DFT results

rhombohedral B6MoTa2 (space group R-3m) by PBE (remark: doubtful: the cell and its end members may not have kept one structure) → energy relative to the composition-weighted average of TaB2 and MoB2 in their P6/mmm forms 4.938 meV/atom